Computed values

PBEsol on HSE06 geometries run on diamond cubic silicon, Zn_Si–Sn_Si, charge -1, spin 1/2, about C3v symmetry, nucleus: Sn with 3 Si at 2.53 to 2.54 Å and 1 Zn at 2.66 Å, part of the defect and with the most spin (remark: the isotropic part lacks core polarization) finished: isotropic ¹¹⁹Sn hyperfine coupling a = -1228 MHz, axial ¹¹⁹Sn hyperfine coupling b (A∥ = a + 2b) = -242 MHz
detailed balance with unit sticking on r2SCAN+rVV10//rev-vdW-DF2 run on Al(CH3)2Cp adsorbed on Al-terminated γ-TiAl(110) (remark: the same calculation in rev-vdW-DF2 missed its lab check on binding energies; some starts fell apart, so it may be short-lived; the slab's lower magnetic state isn't used) finished: log10 of the desorption rate constant in s⁻¹ (200 °C) = 5.9, log10 of the desorption rate constant in s⁻¹ (300 °C) = 8.2, log10 of the desorption rate constant in s⁻¹ (400 °C) = 9.7
r2SCAN + Boltzmann transport run on CsCl-type IrAl(110) with one S adatom per surface cell, 101 Å² surface cell (remark: this method missed its lab check on pure metals; a wider cell would probably scatter more) finished: diffuseness 1 - p of electron scattering (share of drift momentum lost, 0 if specular) = 0.329, added resistivity times thickness per surface of a thick film (averaged over current directions) = 14.30 μΩ cm nm, added resistivity times thickness per surface of a thick film (current along [001]) = 7.12 μΩ cm nm, added resistivity times thickness per surface of a thick film (current along [1-10]) = 21.25 μΩ cm nm, diffuse-scattering cross-section per defect = 8.2 Å², rise in resistivity times thickness over the clean surface's, scaled to one defect per nm² = 3.55 μΩ cm nm
rev-vdW-DF2 run on the reaction MoHCp(CO)3(g) + 1/4 CH3CH2OH(g) → Mo(s) + 13/8 CH2CHCCH(g) + 1/4 CH3CHO(g) + 3/2 CO2(g) (remark: this method missed its lab check, putting depositions too far uphill) finished: electronic reaction energy = 3.03 eV, reaction free energy with each gas at 1 bar (200 °C) = 1.32 eV, reaction free energy with each gas at 1 bar (300 °C) = 0.97 eV, reaction free energy with each gas at 1 bar (400 °C) = 0.63 eV
ωB97M-V/SMD//B3LYP-D4 run on fourth transition state in the aqueous cleavage of the Ge-Si bond of GeH2(OH)-SiH3 (a cluster model of SiGe) by F⁻, 3 further explicit waters, etchant at 1 mol/L, associative path; at this point: H transfer finished: intrinsic atomic orbital charge on the central Ge = 1.20 e, intrinsic atomic orbital charge on the leaving Si = -0.06 e
PBE0-D3(BJ)/SMD//B3LYP-D4 run on the aqueous oxidation of the Si-Si bond of Si(SiH3)2(OH)-SiH3 (a cluster model of silicon) by H2O2 with HCl, 3 further explicit waters, etchant at 1 mol/L, its parts already together, multistep oxidation (remark: this method missed its lab check; the change with temperature is unreliable) finished: log10 of the Eyring rate per bond in s⁻¹ (80 °C, 1 mol/L of preassociated etchant) = -4.0
r2SCAN+rVV10 run on unsupported 6-cation-layer Hf₀.₅Zr₀.₅O₂ (001) slab cleaved from the centrosymmetric orthorhombic Pbcn phase, indexed on a 5.0 × 5.7 × 5.2 Å cell, Hf and Zr in alternate planes, bare (remark: not checked against measurements; the k-mesh can miss a band edge) finished: electron affinity (from the bulk band edge, mean of both faces) = 2.41 eV
HSE06//r2SCAN+rVV10 run on HF-adsorbed fluorinated wurtzite ZnO(0001) (3.7 HF/nm² on a surface with 5.6 bridging F/nm²), 1.08 nm² cell (remark: a rebuilt layer, which a real surface needn't reach; the polar slab has an unscreened field) finished: shift of the vacuum level from the unmodified surface (against the potential deep in the slab) = -0.87 eV
r2SCAN with semicore states run on InGaZnO₄ in a low-density amorphous state at 4.75 g/cm³, O atom (bonded to 1 In, 1 Ga and 2 Zn at 1.89 to 2.29 Å), defect-free, quenched sample 7 (remark: such values missed their lab check; a learned potential made the glass; the sign means little, as η is near 1) finished: quadrupole coupling C_Q of ¹⁷O = 1.68 MHz
PBE0-D4//rev-vdW-DF2 run on solid Ru(C5Me5)2, molecular crystal, space group Cmce, 2 formula units per primitive cell, hypothetical packing copied from the Fe analogue (remark: the same calculation in rev-vdW-DF2 missed its lab check on differences between like compounds) finished: static sublimation energy (no vibrations) = 89.9 kJ/mol, sublimation enthalpy at 298 K = 85.2 kJ/mol, D4 dispersion part of the static sublimation energy = 110.4 kJ/mol
r2SCAN-D4//ωB97X-D3(BJ) run on gas-phase dissociative ionization e⁻ + TaCl4(OiPr) → TaCl4 + OiPr⁺ (rearranged) + 2 e⁻ (remark: not checked against measurements) finished: thermochemical threshold energy at 0 K = 9.85 eV
PBE0-D3(BJ)//ωB97X-D3(BJ) run on the gas-phase ion-pair formation e⁻ + GeMe3(OAc) → GeMe3⁺ + OAc⁻ + e⁻ (remark: not checked against measurements) finished: thermochemical threshold energy at 0 K = 7.46 eV
transition-state theory on optB88-vdW//r2SCAN+rVV10 run on a-HfO₂ with an OH site density of 6.7 sites/nm², reaction [CH3O3S]* + Hf(NMe2)4 → NMe2* + [CH3O3S]Hf(NMe2)3* (Hf(NMe2)4 = tetrakis(dimethylamido)hafnium) at a full inhibitor layer of methanesulfonic acid (bound by MeSO3H + OH* → CH3SO3* + H2O; 4.2 per nm²), less one molecule per cell,, 1.19 nm² cell, gas at 10 Pa (remark: not checked against measurements; from a constrained structure, not a true saddle; in the adsorbed product the ligand only bridges to the surface; one patch of a glass that a learned potential made; the product can fall back, so it assumes a further step that takes 1 s; the reference layer relaxed to a lower form; with estimated vibrations) finished: log10 of the net rate per site in s⁻¹, ignoring competing reactions (150 °C) = -13.7, log10 of the net rate per site in s⁻¹, ignoring competing reactions (250 °C) = -15.0, log10 of the net rate per site in s⁻¹, ignoring competing reactions (350 °C) = -16.0
B2GP-PLYP-D3(BJ)//ωB97X-D3(BJ) run on gas-phase dissociative ionization e⁻ + SH(OEt) → SH⁺ + OEt + 2 e⁻ (remark: not checked against measurements; a structure keeps a stray imaginary mode) finished: thermochemical threshold energy at 0 K = 12.76 eV
rev-vdW-DF2 run on reaction Cu(hfac)(vtms)* → Cu(CF3C(O)CC(CF3)O)(vtms)* + H* on Al-terminated θ-CuAl2(001) precovered with 15.9 Al per nm², 1.83 nm² cell, hfac: hexafluoroacetylacetonate, vtms: vinyltrimethylsilane, SiC5H12 (remark: this method missed its lab check on clean surfaces' barriers; the barrier may be far too high, as the path may not begin at the reactant's lowest pose) finished: energy of the transition state relative to the gas-phase reactant = -0.33 eV
r2SCAN-D4//ωB97X-D3(BJ) run on gas-phase dissociation MoMeF5 → MoMeF4 + F (remark: not checked against measurements) finished: bond dissociation energy at 0 K = 3.64 eV
r2SCAN with HSE06 band edges + a polaron self-interaction correction run on trigonal lithium niobate, H_O, in the growth that favours it most, with chemical potentials relative to the elements of -0.71 eV for H and -3.56 eV for O (remark: not checked against measurements) finished: formation energy with Fermi level at valence band top (charge 0) = 1.85 eV
HSE06 on r2SCAN geometries run on amorphous InGaZnO_x (In/Ga/Zn molar ratio 1/3/2), O atom (bonded to 3 Ga; 3.81 Å from the defect) at an O vacancy (charge +2; the missing O was bonded to 1 Ga and 2 Zn; nearest metals Zn at 2.4 Å, Zn at 2.6 Å, Ga at 2.8 Å, Ga at 3.4 Å and Ga at 3.4 Å) (remark: such values missed their lab check; a learned potential made the glass) finished: quadrupole coupling C_Q of ¹⁷O = 5.84 MHz
transition-state theory on optB88-vdW//r2SCAN+rVV10 run on clean copper (111) surface, reaction AlMe2(OiPr) → C5H12AlO* + H* (by C-H scission; AlMe2(OiPr) = isopropoxodimethylaluminium), 0.88 nm² cell, gas at 10 Pa (remark: r2SCAN+rVV10 missed its lab check on sticking probabilities) finished: Arrhenius activation energy of the reaction from the adsorbed state (250 °C) = 0.71 eV, log10 of the rate constant of the reaction from the adsorbed state in s⁻¹ (250 °C) = 6.0, log10 of the reverse rate constant in s⁻¹ (250 °C) = 10.6, log10 of the reaction probability per collision (250 °C) = -0.6
scalar-relativistic LDA run on neutral Ti atom interacting with a neutral Xe atom in vacuum, lowest electronic state found, relative to the separate atoms (remark: not checked against measurements) finished: interaction energy (1.2 Å apart) = 82.24 eV, interaction energy (1.3 Å apart) = 56.95 eV, interaction energy (1.4 Å apart) = 39.56 eV, interaction energy (1.5 Å apart) = 27.24 eV, interaction energy (1.6 Å apart) = 18.66 eV, interaction energy (1.8 Å apart) = 8.537 eV
GGA-PBEsol run on single vacancy at the (210) surface of face-centered cubic rhodium, in a larger cell of 180 sites, ideal cut (remark: not checked against measurements; this ideal face wouldn't be stable in equilibrium) finished: formation energy (against the bulk) = -0.02 eV
PBEsol ΔSCF on r2SCAN+rVV10 geometries run on bare α-Al2O3(0001), surface Al atom (bonded to 3 O, and to O of the adsorbate; 0.3 Å above the adsorbate-free surface's top heavy atom) beside intact adsorbed CO2, coverage 0.73 per nm² finished: core-level Al 2p3/2 binding-energy shift (relative to the substrate's own line) = 0.50 eV
transition-state theory on rev-vdW-DF2//r2SCAN+rVV10 run on amorphous SiO2 with 4.1 OH per nm², reaction O-H* + Ru(EtCp)2 → O-Ru(EtCp)* + EtCpH (Ru(EtCp)2 = bis(ethylcyclopentadienyl)ruthenium) at a full inhibitor layer of butyl(dimethylamino)dimethylsilane (bound by SiMe2(nBu)(NMe2) + H* → SiC6H15* + C2H7N; 2.1 per nm²), less one molecule per cell,, 1.45 nm² cell, gas at 10 Pa (remark: not checked against measurements; an unconfirmed saddle; one patch of a glass that a learned potential made; the separated products may be too high; the slab has a lower form; with estimated vibrations) finished: log10 of the net rate per site in s⁻¹, ignoring competing reactions (150 °C) = -19.8, log10 of the net rate per site in s⁻¹, ignoring competing reactions (250 °C) = -15.8, log10 of the net rate per site in s⁻¹, ignoring competing reactions (350 °C) = -13.0
transition-state theory on rev-vdW-DF2//r2SCAN+rVV10 run on clean tungsten (110) surface, reaction C2H5O* + H2O → EtOH + OH* at a full inhibitor layer of ethanol (bound by EtOH → C2H5O* + ½ H2; 6.7 per nm²), 1.48 nm² cell, gas at 10 Pa (remark: r2SCAN+rVV10 missed its lab check on layers' densities and losses; includes a rearrangement of the surface) finished: log10 of the rate constant of the reaction from the adsorbed state in s⁻¹ (250 °C) = 13.0